DFT results

At the r2SCAN level, Ti2C (P-3m1) shows a 3d-projected electron count per Ti site in the occupied bands of 2.8, a DOS-weighted average of E − EF over occupied Ti 3d states of -1.97 eV, a 2p-projected electron count per C site in the occupied bands of 3.4 and a DOS-weighted average of E − EF over occupied C 2p states of -3.45 eV. According to r2SCAN, Hf4ZnAl (C2/m) has a 5d-projected electron count per Hf site in the occupied bands of 3.1, a DOS-weighted average of E − EF over occupied Hf 5d states of -1.80 eV, a 3d-projected electron count per Zn site in the occupied bands of 9.9, a DOS-weighted average of E − EF over occupied Zn 3d states of -7.43 eV, a 3p-projected electron count per Al site in the occupied bands of 2.6 and a DOS-weighted average of E − EF over occupied Al 3p states of -2.61 eV. According to r2SCAN, orthorhombic Co2La7Sn3 (Cmmm) has a 5s-projected electron count per Sn site in the occupied bands of 1.4, a DOS-weighted average of E − EF over occupied Sn 5s states of -6.71 eV, a 5p-projected electron count per Sn site in the occupied bands of 3.0 and a DOS-weighted average of E − EF over occupied Sn 5p states of -1.39 eV. According to r2SCAN, tetragonal AgAl2Ti (P4/mmm) has a 3d-projected electron count per Ti site in the occupied bands of 3.0, a DOS-weighted average of E − EF over occupied Ti 3d states of -1.50 eV, a 4d-projected electron count per Ag site in the occupied bands of 9.7, a DOS-weighted average of E − EF over occupied Ag 4d states of -6.02 eV, a 3p-projected electron count per Al site in the occupied bands of 2.4 and a DOS-weighted average of E − EF over occupied Al 3p states of -3.58 eV. According to r2SCAN, hexagonal AlRuU (P-62m) has a 6d-projected electron count per U site in the occupied bands of 2.8, a DOS-weighted average of E − EF over occupied U 6d states of -2.67 eV, a 5f-projected electron count per U site in the occupied bands of 2.8, a DOS-weighted average of E − EF over occupied U 5f states of -0.87 eV, a 4d-projected electron count per Ru site in the occupied bands of 7.3 and a DOS-weighted average of E − EF over occupied Ru 4d states of -2.49 eV. According to r2SCAN, orthorhombic Ag2GaLa (Amm2) has a 4s-projected electron count per Ga site in the occupied bands of 1.2, a DOS-weighted average of E − EF over occupied Ga 4s states of -6.38 eV, a 4p-projected electron count per Ga site in the occupied bands of 2.4 and a DOS-weighted average of E − EF over occupied Ga 4p states of -2.44 eV. At the r2SCAN level, Ti4ZnIn3 (P4/mmm) shows a 3d-projected electron count per Ti site in the occupied bands of 3.0, a DOS-weighted average of E − EF over occupied Ti 3d states of -1.43 eV, a 3d-projected electron count per Zn site in the occupied bands of 9.9, a DOS-weighted average of E − EF over occupied Zn 3d states of -7.36 eV, a 5s-projected electron count per In site in the occupied bands of 1.1 and a DOS-weighted average of E − EF over occupied In 5s states of -6.38 eV. At the r2SCAN+rVV10 level, monoclinic Se3Y2 (C2/m) shows a 4d-projected electron count per Y site in the occupied bands of 1.8, a 4p-projected electron count per Se site in the occupied bands of 4.7 and an occupied Se 4p band centre relative to the VBM of -1.84 eV.